Computed values

When LiCr3O8 (Pnnm, orthorhombic) (+2% uniaxial strain along [001]) is calculated with PET-OMat-S (machine-learned potential) (remark: not the ground state), the total energy per atom referenced to zero strain is 2.213 meV/atom and the applied uniaxial stress (σ > 0 for tension) is 2.864 GPa.
We ran GFN1-xTB (tight binding) on In7N2P3As2 (Cm, monoclinic) (-1.5% biaxial strain in the (010) plane, other dimensions held) and found that its total energy per atom referenced to zero strain is 4.239 meV/atom and its average in-plane stress (tensile positive) is -1.959 GPa.
When TlTaS3 (Pnma, orthorhombic) (+1.5% uniaxial strain along [100]) is calculated with DFT-PBEsol, the total energy per atom referenced to zero strain is 0.266 meV/atom and the applied uniaxial stress (σ > 0 for tension) is 0.323 GPa.
When HfZrNb2O8 (Pmm2, orthorhombic) (+1% biaxial strain in the (001) plane, other dimensions held) is calculated with DFT-PBEsol, the total energy per atom referenced to zero strain is 3.854 meV/atom and the average in-plane stress (tensile positive) is 6.130 GPa.
We ran PET-OMat-S (machine-learned potential) on WHfSi2O8 (Imm2) (+2% biaxial strain in the (001) plane) and found that its total energy per atom referenced to zero strain is 9.193 meV/atom and its average in-plane stress (tensile positive) is 6.798 GPa.
When ZrTiO4 (Pc) (+3.6% shear strain between [001] and [010]) is calculated with DFT-PBEsol, the total energy per atom referenced to zero strain is 3.477 meV/atom and the shear stress component is 2.835 GPa.
When In2GaAl3N6 (Cm, monoclinic) (-2.4% uniaxial strain along [100]) is calculated with DFT-PBEsol, the total energy per atom referenced to zero strain is 5.263 meV/atom and the applied uniaxial stress (σ > 0 for tension) is -5.651 GPa.
When InGa4N5 (R3m, rhombohedral) (-3% biaxial strain in the (0001) plane) is calculated with DFT (LDA) (remark: doubtful), the total energy per atom referenced to zero strain is 28.86 meV/atom.